Simulation summary

Calculations on NiAs-type TiAs (P63/mmc) with r2SCAN meta-GGA yield a mean Bader basin volume (Ti) of 10.4 Å³ and a mean Bader basin volume (As) of 24.8 Å³.